Simulation summary

## GdIr₃B₂ (space group P6/mmm, #191)
DFT-PBEsol results
plasma frequency of the majority-spin carriers: 3.1 eV
N(EF) for majority spin: 0.18 per eV per atom
EPC constant λ (majority spin): 0.75
spin-resolved λtr for the majority channel: 0.92
ωp for minority-spin electrons: 3.0 eV
minority-spin electronic density of states N_↓(EF): 0.17 per eV per atom

## Hf₂ZrN₄ (space group Cmcm, #63)
r2SCAN with spin–orbit coupling results
remark: The undoped crystal's own electrons and holes change the coefficient by 10 μV/K or more up to 10¹⁸ per cm³ at 300 K, up to 10¹⁹ at 600 K and up to 10²⁰ at 900 K, and the second set's often at heavier doping and lower temperature too. Those values, of which some even have their sign reversed, hang on the gap, and on giving electrons and holes the same relaxation time. r2SCAN usually makes a gap too narrow. HSE06 gives these bands a gap of 0.72 eV
intrinsic carrier concentration at room temperature: 1.9e+17 per cm³
intrinsic carrier concentration at 600 K: 6.4e+18 per cm³
intrinsic carrier concentration at 900 K: 2.7e+19 per cm³